crystal, case, method, remark, result
bare TiN(100), "reaction [C4H9S]* + MoF6 → F* + [C4H9S]MoF5* at a full inhibitor layer of butanethiol (bound by BuSH → C4H9S* + ½ H2; 5.6 per nm²), 1.78 nm² cell", optB88-vdW//r2SCAN+rVV10, not checked against measurements; other bonds change too; the reference layer relaxed to a lower form, reaction energy from the separated reactants to the separated products 0.77 eV
the reaction HCOOH* → HCO* + OH* on Rh(211), -, optB88-vdW//rev-vdW-DF2, not checked against measurements, ΔrE for separately adsorbed species -0.45 eV
the reaction CH3CH2C* → CH3CHC* + H* on Si-terminated Mo3Si(110), -, rev-vdW-DF2, not checked against measurements, ΔrE for separately adsorbed species 0.19 eV
pristine Co(0001), "reaction aniline → NHPh* + H* (by N-H scission), simulation cell cross-section 0.84 nm²", RPBE//r2SCAN+rVV10, not checked against measurements, "annealed-surface reaction energy, separated reactants to adsorbed products 0.31 eV"
pristine Mo(110), "reaction C6H6 → C6H5* + H* (by C-H scission), simulation cell cross-section 1.12 nm²", optB88-vdW//r2SCAN+rVV10, not checked against measurements, ΔE_rxn (separated reactants → adsorbed products) -2.30 eV
amorphous SiO2 surface bearing 4.1 OH groups per nm², "reaction O-H* + O-W(NtBu)2(NMe2)* → (O)2W(NtBu)2* + HNMe2 (later ligand exchange; following O-H* + W(NtBu)2(NMe2)2 → O-W(NtBu)2(NMe2)* + HNMe2; the grafted W is bonded to one O of the surface), periodic surface cell, 1.45 nm²", rev-vdW-DF2//r2SCAN+rVV10, not checked against measurements; may be largely strain; one patch of a glass that a learned potential made, "ΔE_rxn (separated products) 0.72 eV; reaction energy to the adsorbed products, before desorption 0.01 eV; desorption energy of the gaseous product 0.71 eV"
"a-SiOₓ (x = 1.5, Si44O66 model)", "reaction Si-Si + HF → Si-F + H-Si of one molecule with one Si-Si bond, for cleavage of one 2.33 Å bond chosen for its low TS energy, with attack on Si bound to 2 O and 2 Si, the leaving-group Si joined to 2 O and 2 Si at 101°, 111° and 122° to the cleaved bond", r2SCAN+rVV10, this method missed its lab check on reaction energies; the glass is a bond-switching model, "reaction energy ΔE referenced to the isolated molecule and the bare glass, negative if favorable -0.97 eV"
the reaction Al(N(CH3)2)Cl2* → AlCl2* + N(CH3)2* on Al/Co-terminated CoAl(110), -, RPBE//rev-vdW-DF2, this method puts whole depositions too far uphill, ΔrE for separately adsorbed species 0.28 eV
"H-transfer step from adsorbed NH2 to the Ru(10-15) surface, NH2* → NH* + H*", -, RPBE//rev-vdW-DF2, not checked against measurements, ΔrE for separately adsorbed species 0.10 eV
Si(111) whose top-layer Si atoms each carry one H, "etch step (*Si)GeBr3 + H(g) → *Si• + GeHBr3(g) (H• breaking the last Ge-Si back bond, from the Ge side), 1.15 nm^2 surface supercell", HSE06-D3(BJ)//r2SCAN+rVV10 with a ωB97M-V cluster correction, not checked against measurements; its electronic state is in doubt, energy of the adsorbed product state with respect to the separated reactants -0.81 eV; product desorption energy 0.52 eV
the reaction Ti(cyclo[CCHCHCHCH])(Cp)* → Ti(Cp)* + cyclo[CCHCHCHCH]* on Al-terminated Al3Ti(110), -, optB88-vdW//rev-vdW-DF2, this method puts whole depositions too far uphill, ΔrE for separately adsorbed species 0.34 eV
"C–N bond cleavage in chemisorbed CN, leaving C and N adatoms on Ir(111)", -, r2SCAN+rVV10//rev-vdW-DF2, not checked against measurements, ΔrE for separately adsorbed species -0.60 eV
a-Ta2O5 with an OH site density of 4.7 sites/nm², "reaction O-H* + Ru(EtCp)2 → O-Ru(EtCp)* + EtCpH (Ru(EtCp)2 = bis(ethylcyclopentadienyl)ruthenium), simulation cell cross-section 1.27 nm²", HSE06-D3(BJ)//r2SCAN+rVV10, not checked against measurements; one patch of a glass that a learned potential made; the slab has a lower form, ΔE_rxn (separated reactants → adsorbed products) -0.05 eV; reaction energy from the separated reactants to the separated products 0.83 eV; desorption energy of the gaseous by-product 0.88 eV
methyl-terminated OSG (SiCOH) with Me/Si = 1.0 (Si22C22O33H66 cell), "reaction Si-CH3 + NH3 → Si-NH2 + CH4 of one molecule with one Si-CH3 bond, for one 1.84 Å Si–C bond selected for low transition-state energy, attacked Si coordinated by 3 O and 1 C, leaving C by 3 H and 1 Si, at 111°, 111° and 112° to the breaking bond", rev-vdW-DF2 on r2SCAN+rVV10 geometries, the same calculation in r2SCAN+rVV10 missed its lab check on reaction energies; the glass is a bond-switching model, "net reaction energy (zero at infinitely separated molecule and glass, byproduct evolved as free gas, exothermic negative) -0.71 eV"
H-terminated Ge(100)-(2×1) (one H per dimer atom), "etch step (*Ge)2(*GeH)GeH + CF3(g) → (*Ge)2(*GeH)Ge• + CHF3(g) (CF3• taking H), supercell cross-section 1.28 nm²", HSE06-D3(BJ)//r2SCAN+rVV10, not checked against measurements, reaction energy from separated reactants to separated products -1.55 eV; energy change on forming the adsorbed products from the separated reactants -1.73 eV; desorption energy of the gas-phase product 0.18 eV
decomposition of adsorbed CH2CH to adsorbed CH2 and CH over the Mo/N-terminated (001) surface of β-Mo2N, -, optB88-vdW//rev-vdW-DF2, not checked against measurements, ΔrE for separately adsorbed species -0.47 eV
reaction SiOCH(CH2N(CH3)2)(CH3)* → dmap* + Si* on Cu(111), dmap: 1-dimethylamino-2-propoxide, rev-vdW-DF2, not checked against measurements, ΔrE for separately adsorbed species 0.75 eV
a-HfO2 with an OH site density of 6.7 sites/nm², "reaction O-H* + HfCp(NMe2)3 → O-Hf(C5H5)(NMe2)2* + HNMe2 (HfCp(NMe2)3 = (cyclopentadienyl)tris(dimethylamido)hafnium) at a full inhibitor layer of butylamine (bound by BuNH2 + OH* → C4H10N* + H2O; 4.2 per nm²), less one molecule per cell,, simulation cell cross-section 1.19 nm²", ωB97M-V//r2SCAN+rVV10, "not checked against measurements; a surface atom is drawn up, over an unknown barrier; one patch of a glass that a learned potential made; the separated products may be too high", reaction energy from the separated reactants to the separated products 0.09 eV
bare W(110), "reaction [C4H4S]* + Mo(CO)6 → [C4H4S]Mo(CO)5* + CO at a full inhibitor layer of thiophene (bound by thiophene → C4H4S*; 2.7 per nm²), 1.48 nm² cell", optB88-vdW//r2SCAN+rVV10, not checked against measurements; other bonds change too, ΔE_rxn (separated reactants → adsorbed products) -2.18 eV; reaction energy from the separated reactants to the separated products 0.34 eV
a-Si3N4 slab terminated by NH2 (4.3 nm⁻²) and NH (4.3 nm⁻²), "reaction Ru(dmbd)(CO)3 → Ru(dmbd)(CO)2* + CO (Ru(dmbd)(CO)3 = tricarbonyl(2,3-dimethylbutadiene)ruthenium) at a full inhibitor layer of acetic acid (bound by AcOH + NH2* → C2H3O2* + NH3; 4.3 per nm²), less one molecule per cell,, simulation cell cross-section 1.16 nm²", ωB97M-V//r2SCAN+rVV10, not checked against measurements; its edge-sharing tetrahedra may be unusually reactive; one patch of a glass that a learned potential made; the separated products may be too high; the slab has a lower form, reaction energy from the separated reactants to the separated products 0.23 eV
the reaction SiI3CH2CHCH2* → SiI2CH2CHCH2* + I* on Si-terminated MnP-type RhSi(011) (axes b < a < c), -, r2SCAN+rVV10//rev-vdW-DF2, not checked against measurements, ΔrE for separately adsorbed species -1.66 eV
"a-SiOC (9 at.% C, H-free, Si42C10O64 supercell)", "reaction Si-C + H2O → Si-OH + H-C of one molecule with one Si-C bond, at one 2.05 Å Si–C bond selected for a low transition-state energy, attacked Si coordinated by 2 O and 2 C, leaving C by 4 Si at 100°, 101° and 113° to that bond", PBE0-D3(BJ) on r2SCAN+rVV10 geometries, the same calculation in r2SCAN+rVV10 missed its lab check on reaction energies; the glass is a bond-switching model, "reaction energy ΔE referenced to the isolated molecule and the bare glass, negative if favorable -0.97 eV"
AlN(10-10) surface without adsorbates, "reaction Ga (adatom) + Al (top layer) → Ga (top layer) + Al (adatom) (an adatom's exchange into the top layer), periodic surface cell, 1.23 nm²", ωB97M-V//r2SCAN+rVV10, not checked against measurements, energy change of the reaction 1.88 eV; ΔEr to the product at the lowest-energy site found 1.56 eV
surface decomposition of AlH3F* to AlH3* + F* on the Al termination of Al3Ta(110), -, r2SCAN+rVV10//rev-vdW-DF2, this method puts whole depositions too far uphill, ΔrE for separately adsorbed species 0.06 eV